When hydrogen interstitial near the heterointerface of an amorphous HfO2 film on amorphous InGa3Zn2O8 (0.6 Å into the amorphous InGa3Zn2O8 from interface 2, bonded to 1 O at charge +1, bonded to 1 Ga + 1 Hf at charge -1) is calculated with TASK (remark: one site in one model; shallow levels aren't counted), the stable charge with the Fermi level at the VBM of amorphous InGa3Zn2O8 is 1 e and the stable charge with the Fermi level at the CBM of amorphous InGa3Zn2O8 is -1 e. We ran r2SCAN on O vacancy with added N near the amorphous Al2O3/amorphous InGa3Zn2O8 interface (1.1 Å into the amorphous InGa3Zn2O8 from interface 1) (remark: one site in one model; shallow levels aren't counted; includes a wider rearrangement of the stack; its depth differs with its charge) and found that its stable charge with the Fermi level at the VBM of amorphous InGa3Zn2O8 is 4 e and its stable charge with the Fermi level at the CBM of amorphous InGa3Zn2O8 is -1 e.